## Ru(0001) on In2O3(11−20) (corundum structure)
r2SCAN+rVV10 with HSE06 band edges results
n-SBH: -0.244 eV

## cubic TiN (100) on a rhombohedral SmSI (0001) substrate
r2SCAN+rVV10 results
d_min (film–substrate): 3.26 angstrom
interface dipole potential: -0.938 eV

## Ni₃Pt/a-SiO₂
r2SCAN with HSE06 band edges results
remark: a learned potential made the glass; doubtful
p-SBH: 4.72 eV

## vertical Ca(OH)₂/MoSTe heterostructure of monolayers
HSE06 with r2SCAN's spin-orbit shift results
calculated energy gap of the bottom layer: 1.49 eV
calculated energy gap of the top layer: 5.13 eV